Within PBEsol ΔSCF on r2SCAN+rVV10 geometries, a surface O atom (bonded to Si, and to Hf of the adsorbate; 0.2 Å above the adsorbate-free surface's top heavy atom) beside the adsorbed product of the step O-Hf(MeCp)2(OMe)* + H → O-Hf(MeCp)2* + MeOH (earlier: Hf(MeCp)2Me(OMe) binds at O-H and loses Me as CH4) on (101) surface of α-cristobalite SiO₂ with a single-silanol density of 4.9 nm⁻² (surface coverage 0.61 nm⁻²) (remark: its lab check passed, but had no case like this; the product may have lower forms) is found to have a binding energy Eb of the oxygen 1s level with respect to the vacuum level of the surface without adsorbates (calibrated to one measured line) of 536.49 eV and a binding energy offset of the oxygen 1s photoemission peak from the substrate's own peak of -1.46 eV.